| formula | space group | case | functional | remark | highest Γ-point phonon frequency [1/cm] |
|---|---|---|---|---|---|
| CsCl-type ZnLa | - | - | PET-OMat-S (machine-learned potential) | without LO-TO splitting | 113 |
| Na2FBr | R-3m | - | PBEsol | without LO-TO splitting | 233 |
| PbZrBa2O6 | P4/mmm | - | MACE-MPA-0 (machine-learned potential) | without LO-TO splitting | 677 |
| La2Be3P4 | P-6m2 | (0001) biaxial strain, ε = -0.75% | PBE | without LO-TO splitting | 716 |